Simulation summary

Within PBE, tetragonal AlGe2TaO6 (P4/mmm, no. 123) (remark: doubtful: it includes the strain energy of another functional's geometry) is found to have a formation energy of -2.0 eV per atom.